[HISS] zinc-blende GaAs in F-43m, B on Ga's site next to a vacancy of As, net spin 1 μB at charge 0 and 0 μB at charge -1, in a metastable form at charge 0 (remark: the same atoms are lower as another defect; a lower electronic state was found; the pair isn't bound at some charges; one vibration describes it poorly; such values missed their lab check): Huang–Rhys S of the final charge state 0 after a vertical transition at the geometry of charge state -1 = 52, effective phonon frequency ħΩ for charge state 0 in the 0/-1 configuration coordinate diagram = 10 meV, Huang–Rhys S of the final charge state -1 after a vertical transition at the geometry of charge state 0 = 39, effective phonon frequency ħΩ for charge state -1 in the 0/-1 configuration coordinate diagram = 14 meV, spectral width of the emission at T = 0 K (h⁺ capture, initial q = -1) = 0.13 eV